First-principles data

Compound & Symmetry & System & Method & Remark & Result \\
\hline
trinickel silicide & No. 225 & using the Mn3Si cell parameters & r²SCAN & - & DOS within ~0.2 eV of EF 0.670 states/eV per atom; average Fermi velocity 4.551 10⁵ m/s; largest on-site spin moment 0.000 μ_B \\
CaAl2Sb & No. 123 & using the CaIn2Sb cell parameters & optPBE-vdW & - & DOS within ~0.2 eV of EF 0.467 states/eV per atom \\
CoRu7 & Fm-3m & - & HSE06 & - & DOS within ~0.2 eV of EF 0.675 states/eV per atom \\
NpCo2Ge2 & No. 139 & - & GGA-PBEsol & - & DOS within ~0.2 eV of EF 1.908 states/eV per atom; near-EF spin polarization 71.40 %; largest on-site spin moment 3.374 μ_B \\
ordered CoGa0.75Al0.25 & No. 166 & - & LDA & - & DOS within ~0.2 eV of EF 0.667 states/eV per atom \\
AlAsS2 & No. 13 & - & LDA & - & DOS within ~0.2 eV of EF 0.160 states/eV per atom \\
IrPt4Ag3 & No. 156 & (0001)-plane biaxial strain: +1.5%, cell clamped out of plane & r²SCAN & - & DOS within ~0.2 eV of EF 0.965 states/eV per atom; near-EF spin polarization -12.13 % \\
Mo6SnGe & P4/mmm & - & r²SCAN & - & DOS within ~0.2 eV of EF 0.862 states/eV per atom; Voigt–Reuss–Hill shear modulus 52.55 GPa; E_VRH 146.5 GPa; elastic stiffness constant C11 328.4 GPa; elastic stiffness constant C12 159.0 GPa; elastic stiffness constant C13 205.8 GPa \\
Ir2Co2NiAl5 & No. 12 & - & GGA-PBEsol & - & DOS within ~0.2 eV of EF 0.492 states/eV per atom; near-EF spin polarization -8.83 %; largest on-site spin moment 0.329 μ_B \\
MnPt2Al & Cmmm & - & PBEsol+SOC & not the ground state & DOS within ~0.2 eV of EF 0.458 states/eV per atom; largest on-site spin moment 3.591 μ_B; max. abs. orbital moment on a single atom 0.046 μ_B \\
tungsten diarsenide & No. 36 & under uniaxial strain of -1% in the [001] direction & rSCAN & - & DOS within ~0.2 eV of EF 0.183 states/eV per atom \\
YGaSnSi & No. 123 & biaxially strained by +3% in the (110) plane & r2SCAN+D3(BJ)-ATM & - & DOS within ~0.2 eV of EF 0.393 states/eV per atom; strain energy 16.20 meV atom⁻¹; mean in-plane stress σ∥ (positive = tensile) 3.908 GPa \\
Pd6CoAl2 & No. 69 & - & PBEsol+SOC & not the ground state & DOS within ~0.2 eV of EF 0.856 states/eV per atom; largest on-site spin moment 1.778 μ_B; max. abs. orbital moment on a single atom 0.193 μ_B \\
Cu7Si2 & No. 164 & - & HSE06 & - & DOS within ~0.2 eV of EF 0.182 states/eV per atom \\
SrZn2InGe & No. 107 & using the SrMg2InGe cell parameters & GGA-PBEsol & - & DOS within ~0.2 eV of EF 0.236 states/eV per atom \\
BaIr & No. 166 & - & OFR2 & - & DOS within ~0.2 eV of EF 1.390 states/eV per atom; average Fermi velocity 2.647 10⁵ m/s \\